DFT results

tetragonal NiPtAg2Cu4 in P4/mmm, biaxially strained by -1.2% in the (001) plane | EAM (force field) | energy relative to the unstrained cell: 0.654 meV/atom | mean in-plane stress, positive in tension: -0.598 GPa
rhombohedral InScZnO4 in R3m | PBEsol | theoretical smallest direct gap: 1.795 eV